Crystal & System & Theory & Remark & Migration barrier over 10 Å from the lowest-energy site [eV] \\
\hline
interstitial Pb atom in amorphous hydrogenated silicon carbonitride, a-SiCN:H, containing 39 at.% H & charge: 0, configurational average over supercells & HSE06 on r2SCAN geometries & not checked against measurements; the glass is a bond-switching model; a lower path may be missing; charge or spin leaves the guest in some cells; an electronic state is unsure & 3.06 \\
interstitial K in a-SiN:H with 20 at.% H & charge: 0, configurational average over supercells & DD-PBE0 on r2SCAN geometries & not checked against measurements; the glass is a bond-switching model; charge or spin leaves the guest in some cells; a lower path may be missing; the guest binds to a flaw of the glass in some cells & 2.11 \\
Cu_i in amorphous AlN & charge: +1, configurational average over supercells & PBEsol on r2SCAN geometries & not checked against measurements; a learned potential made the glass; a lower path may be missing & 2.50 \\
single Cu impurity atom in a borosilicate glass of composition four B to 15 Si & charge: +1, configurational average over supercells & DD-PBE0 on r2SCAN geometries & not checked against measurements; the glass is a bond-switching model & 0.76 \\
Cu_i in amorphous SrTiO₃ & charge: +1, configurational average over supercells & DD-PBE0 on r2SCAN geometries & not checked against measurements; a learned potential made the glass & 1.43 \\
an extra K atom in porous organosilicate glass (SiCOH) with two methyl groups to three Si & charge 0, mean over cells & DD-PBE0 on r2SCAN geometries & not checked against measurements; the glass is a bond-switching model; charge or spin leaves the guest in some cells & 0.33 \\
interstitial La atom in hydrogenated amorphous silicon containing 10 at.% hydrogen & charge: +1, configurational average over supercells & r²SCAN & not checked against measurements; a learned potential made the glass; a saddle is unconfirmed; a lower path may be missing; may be too low, as a lower state was found & 2.83 \\
Al_i in amorphous Zr₂Al₂O₇ & charge: +3, configurational average over supercells & r²SCAN & not checked against measurements; a learned potential made the glass & 3.66 \\